Computed values

r2SCAN+rVV10 predicts that a Bi adatom on Au(100) has a nearest-neighbour distance to Au at the preferred adsorption site of 2.78 Å, a vertical distance above the outermost atom of the clean surface, at the minimum-energy site of 1.79 Å, a Bader charge in the most favourable adsorption site of 0.58 e and an absolute Hirshfeld spin moment of the adatom at its most stable site of 0.00 μB.